{"formula": "Ge(iPr)Cl2(NHEt), 200 °C", "xc": "PySCF (B3LYP, small basis)", "ΔE_r on the oxide surface [eV]": -0.33, "log₁₀(selectivity for oxide)": 2.49, "log10 of the exposure required to coat the hole, in Pa·s": 5.08, "log₁₀ θ (slower surface)": -2.01}
{"formula": "Me2HSiNMe2 at 120 °C", "xc": "B3LYP-D3(BJ)", "ΔE_r on the oxide surface [eV]": -0.77}
{"formula": "GeH2Cl(NHMe), 250 °C", "xc": "B3LYP-D3(BJ)", "ΔE_r on the oxide surface [eV]": -0.31}
{"formula": "BMe2Cl, 300 °C", "xc": "Our DFT code (PBE-D3)", "ΔE_r on the oxide surface [eV]": -0.37, "log₁₀(selectivity for oxide)": -2.43, "log10 of the exposure required to coat the hole, in Pa·s": 1.64}
{"formula": "GeH2(OEt)2, 200 °C", "xc": "Our DFT code (PBE-D3)", "ΔE_r on the oxide surface [eV]": -0.11, "log₁₀(selectivity for oxide)": 1.05, "log10 of the exposure required to coat the hole, in Pa·s": 5.61, "log₁₀ θ (slower surface)": -0.62}
{"formula": "bis(dimethylamino)methylsilane at 100 °C", "xc": "Our DFT code (PBE-D3)", "ΔE_r on the oxide surface [eV]": -0.68, "log₁₀ θ (slower surface)": -7.83}
{"formula": "dimethylamidogermanium(IV) trichloride at a temperature of 400 °C", "xc": "B3LYP-D3(BJ)", "ΔE_r on the oxide surface [eV]": -0.24}
{"formula": "GeHF2(NEt2), 450 °C", "xc": "B3LYP-D3(BJ)", "ΔE_r on the oxide surface [eV]": -0.35}
{"formula": "BMeCl(OCH2CF3), 375 °C", "xc": "B3LYP-D3(BJ)", "ΔE_r on the oxide surface [eV]": -0.57}
{"formula": "(dimethylamino)trimethylsilane (DMATMS) at 200 °C", "xc": "B3LYP-D3(BJ)", "ΔE_r on the oxide surface [eV]": -0.83}
{"formula": "SiH2(N1CCCC1)2, 100 °C", "xc": "B3LYP-D3(BJ)", "ΔE_r on the oxide surface [eV]": -0.64}
{"formula": "Ti[N(CH3)2]4 (T = 150 °C)", "xc": "B3LYP-D3(BJ)", "ΔE_r on the oxide surface [eV]": -1.09}